First-principles data

We ran harmonic transition-state theory on RPBE//rev-vdW-DF2 on Al(C2H5)F(a) → Al(C2H5)(a) + F(a) on NiAl(110)-Al/Ni and found that its lg(k_fwd/s⁻¹) at 200 °C is 6.6, its lg(k_fwd/s⁻¹) at 300 °C is 7.7, its lg(k_fwd/s⁻¹) at 400 °C is 8.5 and its log10 of the reverse rate coefficient in s⁻¹ per surface site at 300 °C, for unit coverages of the reacting species is 12.7.
When Al on C's site in Si2CN4 [Aea2] (with the pure elements as reservoirs) is calculated with r2SCAN with HSE06 band edges (remark: not converged with the cell's size; not checked against measurements), the defect formation energy at mid-gap is 1.76 eV and the stable charge state q at midgap EF is -1 e.
We ran r2SCAN-D4//ωB97X-D3(BJ) on the electron-impact fragmentation of CoCl2(PH3) gas into the anion CoCl2⁻ and the cation PH3⁺ (remark: not checked against measurements) and found that its minimum energy thermochemically required for the reaction at 0 K is 7.94 eV.
We ran r2SCAN-D4//ωB97X-D3(BJ) on the gas-phase dissociation InCl(OiPr) → InCl + OiPr (remark: not checked against measurements) and found that its bond dissociation energy at 0 K is 1.22 eV.
When a C atom (bonded to H, O and C, and to 2 Ru of the surface) of intact adsorbed MeCHO on clean Ru(0001) (coverage 0.99 per nm²) is calculated with r2SCAN ΔSCF on r2SCAN+rVV10 geometries (remark: not checked against measurements; at best metastable, as a reacted form is lower), the core-level C 1s binding-energy shift (relative to C bonded to H, O and C in gaseous MeCHO, after adding the adsorbate-free surface's work function) is -3.41 eV, the initial-state part of the C 1s shift (relative to C bonded to H, O and C in gaseous MeCHO, after adding the adsorbate-free surface's work function) is 1.16 eV and the final-state (screening) part of the C 1s shift (relative to C bonded to H, O and C in gaseous MeCHO, after adding the adsorbate-free surface's work function) is -4.57 eV.
When the Al-Al pair (Al on Mo's site) in Mo [Im-3m] (108-site supercell, 4.46 Å apart, on lattice sites 4.46 Å apart, sharing 2 host neighbours) is calculated with RPBE on rescaled r2SCAN geometries (remark: the same calculation in r2SCAN missed its lab check on indium's pairs in Cu and Ag; may not be converged with the k-mesh), the Eb (positive if bound) is -0.042 eV.
When a free-standing (101) film of 8 cation layers cut from polar orthorhombic (Pca21) ZrO2 (polar axis c, with 5 H2O taken up on each face per 37 Å² cell) is calculated with r2SCAN+rVV10 (remark: not checked against measurements; it may have no barrier to the lower form; only metastable), the interlayer separation Δz between cation planes 1 and 2 (plane 1 at the positive polar surface) is 1.667 Å, the interlayer separation Δz between cation planes 2 and 3 (plane 1 at the positive polar surface) is 1.884 Å, the interlayer separation Δz between cation planes 3 and 4 (plane 1 at the positive polar surface) is 1.855 Å, the interlayer separation Δz between cation planes 4 and 5 (plane 1 at the positive polar surface) is 1.844 Å, the interlayer separation Δz between cation planes 5 and 6 (plane 1 at the positive polar surface) is 1.850 Å and the interlayer separation Δz between cation planes 6 and 7 (plane 1 at the positive polar surface) is 1.848 Å.
When the reaction La* + 3 F* + 2 pyridine(g) → La vacancy + LaF3(py)2(g) (py = pyridine) at a top La atom (originally bonded to 9 F) on LaF3(0001) (1.33 nm² cell) is calculated with rev-vdW-DF2//r2SCAN+rVV10 (remark: not checked against measurements), the overall reaction energy, normalized per atom removed is 3.47 eV.
We ran PBEsol ΔSCF on r2SCAN+rVV10 geometries on an I atom (bonded to 2 Ru and Al of the surface) of reacted TiI4 (split into I3Ti (on Al and Ru) and I (on Al and Ru)) on bare RuAl(110) (coverage 1.00 per nm²) (remark: its lab check passed, but had no case like this; other products may be lower) and found that its I 3d5/2 core-level binding energy relative to EF (calibrated against one experimental peak) is 619.71 eV.
When one CO2 molecule in amorphous-phase Si4O5N2 (at one cell's lowest site, centred 2.87 Å from the nearest atom of the undisturbed glass, closest contact C to O 2.86 Å) is calculated with r2SCAN+rVV10 (remark: not checked against measurements; a learned potential made the glass; for the intact gas, which may also react with the glass), the dissolution energy (referenced to the free gas, negative if favorable) is -0.54 eV and the ZPE correction to E_sol is 0.03 eV.
When cation–anion codoped Pca2₁ ZrO2 (Y on 12.5% of cation sites, F on 6.25% of anion sites) (stress-free, one quasi-random Zr28Y4O60F4 cell) is calculated with r2SCAN+rVV10, the average Bader charge per Y atom is 2.26 e, the average Bader charge per Zr atom is 2.69 e, the average Bader charge per O atom is -1.35 e and the average Bader charge per F atom is -0.82 e.
When an O atom (bonded to 1 In, 1 Ga and 1 Zn; 2.86 Å from the defect) at an O vacancy holding one H (charge -1; as H on metal; the missing O was bonded to 3 In; nearest metals In at 1.8 Å, In at 2.0 Å, In at 2.5 Å, Zn at 2.6 Å and In at 3.6 Å) in amorphous In-Ga-Zn oxide (In:Ga:Zn = 3:1:1) is calculated with HSE06 on r2SCAN geometries (remark: such values missed their lab check; a learned potential made the glass; metals trap two of the electrons, and in HSE06 such forms are almost never as stable as charge +1), the C_Q(¹⁷O) is 5.14 MHz.
When wurtzite-structure Al0.67Sc0.33N with 12.5% cation-site occupancy by silicon and 4.17% charge-compensating metal-site vacancies (stress-free, one quasi-random Al24Sc16Si6N48 cell, single domain) is calculated with r²SCAN (remark: not checked against measurements), the piezoelectric coefficient e33 is 2.09 C m⁻², the piezoelectric coefficient e31 is -0.48 C m⁻², the piezoelectric coefficient e15 is -0.26 C m⁻² and the thin-film piezoelectric stress constant e31,f (clamped) is -1.54 C m⁻².
When a C atom (bonded to 3 H, and to Ir of the surface) of intact adsorbed CH3 on bare Ir(111) (coverage 0.98 per nm²) is calculated with RPBE ΔSCF on r2SCAN+rVV10 geometries, the C 1s core-level binding energy relative to EF (calibrated against one experimental peak) is 282.65 eV.
We ran scalar-relativistic LDA on an isolated neutral Zr–In atom pair (lowest electronic state found, relative to the separate atoms) (remark: not checked against measurements) and found that its V(r = 1.3 Å) is 64.58 eV, its V(r = 1.4 Å) is 43.47 eV, its V(r = 1.5 Å) is 29.08 eV, its V(r = 1.6 Å) is 19.22 eV, its V(r = 1.8 Å) is 7.529 eV and its V(r = 2 Å) is 2.056 eV.
When gaseous NiCl (name: nickel monochloride) is calculated with binary-encounter-Bethe (BEB) theory on Hartree-Fock orbitals with an ωB97M-V threshold (remark: not checked against measurements; its ionization threshold is unsure; Hartree-Fock's electronic state may differ from DFT's; an electronic state is unsure), the electron-impact ionisation rate coefficient for Maxwellian electrons at kT = 2 eV is 3.7e-16 m³/s, the electron-impact ionisation rate coefficient for Maxwellian electrons at kT = 3 eV is 2.5e-15 m³/s, the electron-impact ionisation rate coefficient for Maxwellian electrons at kT = 5 eV is 1.3e-14 m³/s and the electron-impact ionisation rate coefficient for Maxwellian electrons at kT = 10 eV is 5.9e-14 m³/s.
When tetragonal (P42/nmc) ZrO2 with Y on 12.5% of the cation sites and Mo on 6.25% of the cation sites (stress-free, one quasi-random Zr26Y4Mo2O64 cell) is calculated with HSE06 on r2SCAN+rVV10 geometries (remark: not checked against measurements), the computed band gap Eg (counting any defect levels) is 3.69 eV.
We ran ωB97M-V//ωB97X-D3(BJ) on gaseous SnCl2(NH3) (name: amminedichlorotin) and found that its E(cation, optimized) − E(cation, neutral geometry) is -0.48 eV.
We ran PBE0-D3(BJ)//ωB97X-D3(BJ) on gaseous RuH2(PF3)3 (name: dihydridotris(trifluorophosphine)ruthenium) (remark: not checked against measurements) and found that its IE_v is 9.68 eV, its adiabatic IE with rearrangement upon ionization is 8.02 eV, its vertical first electron affinity is 1.63 eV, its electron affinity (adiabatic) is 2.27 eV and its anion vertical detachment energy is 3.15 eV.
We ran PBEsol ΔSCF on r2SCAN+rVV10 geometries on a Cl atom (in AlCl2; bonded to Al) of the adsorbed product of the step O-H* + AlCl3 → O-AlCl2* + HCl on hydroxylated w-ZnO(0001) with a bridging OH coverage of 5.6 nm⁻² (coverage 0.92 per nm²) (remark: its lab check passed, but had no case like this; the slab has an unscreened polarization field; the slab's own field lowers the top's lines by roughly 0.2 eV against the substrate's; the product may have lower forms) and found that its Cl 2p3/2 binding energy (referenced to the vacuum level of the adsorbate-free surface, calibrated to one measured line) is 202.45 eV.
When the reaction HCOOH* → COOH* + H* on Rh(111) precovered with 6.0 CO per nm² (1.01 nm² cell) is calculated with optB88-vdW//rev-vdW-DF2 (remark: not checked against measurements), the ΔrE for separately adsorbed species is -0.31 eV.
We ran ωB97M-V//ωB97X-D3(BJ) on the reaction H2NO⁺(g) → HNO⁺(g) + H(g) (remark: not checked against measurements) and found that its fragmentation energy at 0 K is 3.70 eV.
When individual Mo atom on substrate-free graphene with an isolated C monovacancy (where it lands) is calculated with r2SCAN+rVV10, the Bader charge of Mo is 1.20 e, the Mo magnetic moment (Hirshfeld) is 1.76 Bohr magnetons, the total magnetic moment is 2 Bohr magnetons and the shortest Mo-C distance is 1.95 Å.
When interstitial B in a stack of amorphous Al2O3 between Mo(110) electrodes with 6.2 more O per nm² (1.2 Å from the electrode's outer plane at interface 1, 8.9×10¹³ per cm²) is calculated with LAK (remark: one site in one model; not checked against measurements), the formation energy at the electrode's Fermi level (against α-rhombohedral B) is 0.35 eV.